[r2SCAN-D4//ωB97X-D3(BJ)] gas-phase reaction of Ti(CH3)Cl3 with CH3CH(CH3)OH to form Ti(CH3CH(CH3)O)(CH3)Cl2 by proton transfer and HCl elimination (remark: the same calculation in ωB97M-V missed its lab check on activation energies): activation enthalpy ΔH‡ at 298 K for the singlet pathway from isolated reactants = -1.9 kJ mol⁻¹
[PBE0-D3(BJ)//ωB97X-D3(BJ)] gas-phase silylation MoO2(acac)2 + SiH2Cl2 → MoO2(SiHCl2)(acac) + Hacac, Hacac: acetylacetone (enol), acac: acetylacetonate (remark: not checked against measurements): activation enthalpy ΔH‡ at 298 K for the singlet pathway from isolated reactants = 171.6 kJ mol⁻¹
[ωB97M-V//ωB97X-D3(BJ)] the gas-phase protolysis VCl4 + H2O2 → V(OOH)Cl3 + HCl (remark: this method missed its lab check on activation energies): enthalpy of activation at 298 K (doublet pathway, from separated reactants) = 19.7 kJ mol⁻¹
[CCSD(T)//ωB97X-D3(BJ)] SiH2Cl2 + PH3 → PH2SiHCl2 + H2 (gas-phase protonolysis) (remark: the same calculation in ωB97M-V missed its lab check on activation energies): activation enthalpy ΔH‡ at 298 K for the singlet pathway from isolated reactants = 236.6 kJ mol⁻¹